La4In2O [I4/mmm] by HSE06 hybrid DFT (remark: without LO-TO splitting) => maximum zone-center phonon frequency (no LO-TO splitting) 332 cm^-1
BN [Fmm2] by GFN1-xTB (tight binding) (remark: doubtful) => hole conductivity effective mass (directional harmonic mean) 1.358 m_0
TiV3C3 [R3m], +3% biaxial strain in the (0001) plane, other dimensions held by GAM => density of states N(E) averaged over approximately E_F ± 0.2 eV 0.743 states/eV per atom, strain energy E_s 24.03 meV atom⁻¹, avg. in-plane stress (+ = tension) 12.81 GPa
CsFe2Bi2 [I4/mmm] by PET-OMat-S (machine-learned potential) => min. optical phonon freq. at Γ (imag. as negative) 48.86 cm^-1
CaSnS2 [P4/nmm], initialized in the P21/m phase by rMS-RPBEl => calculated band gap E_g 0.65 eV
CsCl-type IrGa [Pm-3m] by HSE06 hybrid DFT (remark: doubtful: it includes the strain energy of another functional's geometry) => energy difference ΔE with respect to the Pnma phase -159.6 meV atom⁻¹
RuFeP4 [P2/m] by MACE-MPA-0 (machine-learned potential) => bulk modulus K 180 GPa
Sc6PAs5 [C2/m] by r2SCAN meta-GGA => volume per atom 20.3 Å3/atom
PdS2Br6 [P-1] by r2SCAN+D3(BJ) (remark: doubtful) => conduction-band effective mass 1.37 m_0
AgIn5 [I4/mcm], under 3 GPa by r2SCAN meta-GGA => unit cell dimension a 7.039 angstrom, cell length c 11.42 angstrom, density 8.005 g/cm³, average nearest-neighbour interatomic distance 2.932 angstrom, minimum first-shell distance around Ag 2.856 angstrom, maximum distance from Ag to its first-shell neighbors 2.970 angstrom
Na2BeGeP2 [P3m1] by PET-OMAD-S (machine-learned potential) => E_form -0.36 eV/atom
Sr3MgZr4O12 [P-42m] by r2SCAN meta-GGA => volume per atom 13.5 Å3/atom
Mo4Te7Se [Cm], -2.4% biaxial strain in the (100) plane by r2SCAN+rVV10 => unit cell dimension a 29.21 angstrom, lattice constant b 3.431 angstrom, cell length c 5.941 angstrom, density 7.724 g/cm³, average nearest-neighbour interatomic distance 2.662 angstrom, minimum first-shell distance around Te 2.702 angstrom
N-Nb2O5 [C2/m], +3% biaxial (100) strain at constant perpendicular cell length by r2SCAN+rVV10 => strain energy E_s 28.65 meV atom⁻¹, avg. in-plane stress (+ = tension) 10.17 GPa
TiMnAs [P-62m], 120° magnetically ordered state by AM05 (remark: doubtful: the average over energy may be far from the value at the Fermi level itself, and can even change the other way) => density of states N(E) averaged over approximately E_F ± 0.2 eV 0.602 states/eV per atom
MnPtFe4 [Cmmm] by HSE06 hybrid DFT => density of states N(E) averaged over approximately E_F ± 0.2 eV 0.362 states/eV per atom, spin polarisation near the Fermi level -35.56 %, maximum spin magnetic moment on a single atom 4.120 μ_B
ordered CaTe0.75S0.25 [Pm-3m], in the Sr4Te3S lattice by DFT-LDA => calculated minimum direct energy gap 1.891 eV
Rb2SeI6 [Fm-3m] by r2SCAN meta-GGA (remark: doubtful) => hole conductivity effective mass (directional harmonic mean) 0.826 m_0
CsCrSb2S7 [C2] by HSE06 hybrid DFT => density 3.119 g/cm³, average nearest-neighbour interatomic distance 2.460 angstrom, unit cell dimension a 9.373 angstrom, lattice constant b 10.31 angstrom, cell length c 7.240 angstrom, angle β between the conventional lattice vectors a and c 96.67 degrees
Fe6InGe [P4/mmm] by MACE-MPA-0 (machine-learned potential) => E_form 0.06 eV/atom
PdAu2AgIn2 [R3m] by HSE06 hybrid DFT => calculated band gap E_g 0.00 eV
Au2InAlSSe3 [P1] by HSE06 hybrid DFT => calculated band gap E_g 2.48 eV
2H-NbSe2, under uniaxial strain of +1% in the [11-20] direction by TPSS => density of states N(E) averaged over approximately E_F ± 0.2 eV 0.953 states/eV per atom
T′-type La3Ni2O6 by HSE06 hybrid DFT => E_form -2.66 eV/atom